Calculated properties

Ca4Ir2InGaN2 in I4/mmm, tetragonal | LDA | DOS within ~0.4 eV of E_F: 0.449 states/eV per atom
ZrNb2ReS8 in P3m1, trigonal, -0.8% (0001) biaxial strain | v2-sregTM | DOS within ~0.4 eV of E_F: 0.598 states/eV per atom | spin polarisation near the Fermi level: 1.89 % | max. atomic spin moment m_s: 0.302 μ_B